Computed values

| Crystal | Case | Theory | Remark | Final-state relaxation component of the zirconium 3d photoemission shift from the average line inside the amorphous ZrO$_2$ before the defect is introduced [eV] |
|---|---|---|---|---|
| bilayer of a-ZrO$_2$ on top of a-Al$_2$O$_3$ | Zr atom (bonded to 6 O at 1.94 to 2.37 Å; 2.1 Å from the defect's centre; 0.4 Å into the amorphous ZrO2 from the interface) at an O vacancy (charge +2; 0.5 Å into the amorphous Al2O3 from the interface) in a stack | PBEsol ΔSCF on HSE06 geometries | atoms' shifts narrowly missed their lab check; one small model of the interface; includes a wider rearrangement of the stack | 0.05 |